tetragonal rutile SnO2, +3% strain along the [001] axis, no transverse cell relaxation by rigid-ion Morse (force field) => energy relative to the unstrained structure 13.41 meV per atom, uniaxial stress (tension positive) 11.61 GPa
Ti3MoSi4 [Pmmm] by GGA-PBEsol => V/N 14.1 Å³ per atom